Simulation summary

Ge(100) slab with HCl uptake of 4.7 molecules per square nanometre, built from the bare p(2×2) surface with buckled dimers, 1.28 nm² cell
functional: r2SCAN+rVV10
remark: a rebuilt layer, which a real surface needn't reach; from a provisional projection
avg. ICOHP (Ge–Ge back bonds, intact), before modification, surface Ge binding 1 added Cl: -4.77 eV
mean ICOHP of remaining germanium–germanium back bonds after the modification at surface Ge attached to 1 added Cl: -5.03 eV